Calculated properties

compound; space group; case; method; E_vac − E_CBM [eV]
Si₂CN₄; Aea2; (100) facet, 13.8 Å film; PBEsol; 2.92